SrGaTlS<sub>4</sub> (space group P4/nbm, #125) by PBEsol => formation energy -0.89 eV/atom